formula; space group; case; method; remark; result
Ti10Si7; P-31m, no. 162; aluminum substitutional on silicon (12-fold site), 1 out of 14; HSE06; -; energy of substitution 1.30 eV
Ba2Pd3Ga4Sn; C222; neutral Pd vacancy (5-fold site), 30-atom cell, from the pure elements; r2SCAN+SOC; doubtful: it includes the strain energy of another functional's geometry; energy of formation 1.65 eV
Ca3PbAg4Bi4; Cm, no. 8; -; r²SCAN; doubtful: it includes the strain energy of another functional's geometry; formation energy per atom -0.46 eV atom⁻¹
La2YNi; P4mm, no. 99; -; r2SCAN+rVV10; -; "DOS within ~0.2 eV of E_F 1.214 states/eV per atom; Fermi-surface average of v_F 3.326 10⁵ m/s"
Sb2SSeTe; Cm, no. 8; -; r2SCAN+D3(BJ); -; volume per atom 28.4 Å3/atom
CdZnSeTe; Cc; -; PBEsol; -; volume per atom 27.8 Å3/atom
GaAl2As3; P63mc, no. 186; (10-10) surface, 3.5 Å thick; PBEsol; -; ionization potential (IP) 5.52 eV
GeSi13; P1, no. 1; neutral antisite germanium on the silicon sublattice (site 7 of 7), simulation box of 42 atoms; r²SCAN; -; "mean outward NN displacement Δr around the defect 0.034 angstrom; largest displacement of a host atom 0.034 angstrom"
RbLi2AcBi2; P-3m1, no. 164; (11-20) surface, 4.9 Å thick; PBEsol; -; electron affinity χ 2.56 eV
HfZr4C5; I4/mmm, no. 139; neutral carbon self-interstitial, simulation box of 50 atoms; r²SCAN; doubtful; DOS within ~0.4 eV of E_F 0.151 states/eV per atom
Sc2Te3; P-1, no. 2; neutral tellurium-site vacancy (site 3 of 6), 40-site supercell, μ_Sc at the Sc-rich limit; rVV10; doubtful: it includes the strain energy of another functional's geometry; energy of formation 1.03 eV
RbAcIn2Br6; R3, no. 146; mercury substitutional on indium (site 1 of 2), 1 out of 6; PBEsol; doubtful: the moment doesn't fit the electron count, so bands are partly filled on this k-mesh; "net magnetic moment of the simulation cell (spin only) 0.778 Bohr magnetons; maximum local spin moment 0.254 Bohr magnetons"
ZrTa3Ir4Si4; Pm, no. 6; neutral iridium-site vacancy (site 3 of 4), simulation box of 24 atoms; HSE06; -; DOS within ~0.4 eV of E_F 0.305 states/eV per atom
K2MnCl4Br2; I4/mmm; (101) surface, 17.0 Å film; HISS; -; calculated band-gap energy 1.69 eV
Pb3O4; Pbam, no. 55; hafnium substitutional on lead (site 1 of 2), 1 out of 12; r²SCAN; doubtful; energy of substitution -7.65 eV
MgNi2In; P4/mmm; Cu substituting for Mg, 1 in 8; r2SCAN+SOC; -; DOS within ~0.4 eV of E_F 0.524 states/eV per atom